DFT results

Q: What does r2SCAN give for Au2Al2Bi (I4/mmm)?
A: The elastic shear modulus is 31.4 GPa, the Young's modulus of elasticity is 85.1 GPa, the Poisson's ratio ν is 0.36, the crystal density is 10.9 g/cc, the bulk modulus B is 97.6 GPa and the universal elastic anisotropy index is 0.87.